Computed values

Compound, Symmetry, System, Functional, Result, experimental value
rhombohedral LiVF₃, R3c, -, r2SCAN+U, shear elastic modulus 32 GPa; Young's modulus 84 GPa, -
monoclinic BaGa₄O₇, Pm, -, r2SCAN, E_f -2.28 eV/atom, -
rhombohedral ScBe₄C₂N, R3̄m, -, HSE06, computed bandgap energy 0.22 eV, -
orthorhombic FeScTaO₅, Cmc2₁, -, r2SCAN+U, computed E_g^dir 2.50 eV, -
Ti8O13, R-3, -, spin-polarised G0W0@HSE06, energy of the lowest unoccupied d state relative to the CBM (G0W0 on HSE06) 0.00 eV, -
rhombohedral Ca₃Nb₄O₁₂F₂, R3̄m, -, "G0W0@r2SCAN, before the exciton", "computed QP gap E_g (G₀W₀, no e–h interaction) 4.43 eV", -
orthorhombic Ru₃P₄, Pnma, -, r2SCAN+rVV10, computed bandgap energy 0.00 eV, -
orthorhombic LaTiAs₂, Cmcm, -, r2SCAN+rVV10, largest local moment 0.50 μ_B; μ_0M 0.00 T; magnitude of the spin polarization at the Fermi level 0.00 %; min(E_non-FM) − E_FM -13 meV per magnetic atom, -
hollandite-type MnO₂, -, -, r2SCAN, compression modulus 145 GPa, "MnO2 (pyrolusite, P42/mnm): bulk modulus 260 GPa (isothermal)"
monoclinic LaAlO₃, C2/c, -, "r2SCAN, harmonic", "r2SCAN frequency of the lowest optical mode at Γ (negative values denote imaginary frequencies) 81 cm^-1; highest zone-centre mode frequency from r²SCAN, neglecting LO–TO splitting 907 cm^-1; softest cell-doubling zone-boundary phonon in r2SCAN (imaginary frequencies given as negative) 59 cm^-1; softest unstable phonon frequency calculated with the r2SCAN functional (negative, or 0 if there is none) 0 cm^-1; maximum phonon energy ħω_max (r²SCAN) 907 cm^-1; r²SCAN mean phonon frequency 384 cm^-1", -
monoclinic LiAlH₄, P2₁/c, -, r2SCANh, computed bandgap energy 4.84 eV, -
3R-NbSe₂, -, "double counting: fixed, kelvin: 600", r2SCAN+DMFT at 600 K with a fixed double counting, "spectral weight on magnetic ions normalised to the total at the poorer edge of the DMFT energy gap, assigned 0 if there is no gap or a broad band sets it 0.00 %", -